Calculations on trigonal Mg₃Cd₂ZnTe₆ (P3m1, No. 156) with r2SCAN meta-GGA yield a density of 4.673 g/cm³, a mean distance to the nearest neighbour of 2.770 Å, a lattice constant a of 4.546 Å, a lattice constant c of 22.41 Å and a mean distance from the Te site to its 4 nearest neighbours of 2.790 Å.

With r²SCAN+SOC, we obtain for monoclinic AgAlSeTe (Cc, No. 9) an electron effective mass of 0.15 m_e.

Calculations on Au3PSe4 (Pmn21) with HSE06 hybrid DFT yield a theoretical smallest direct gap of 1.412 eV.

Calculations on tetragonal CaRhCoP₂ (I-4m2, No. 119) (+4.5% shear strain between [110] and [001]) with DFT (PBEsol) yield a magnetic moment of 0.11 μB/atom.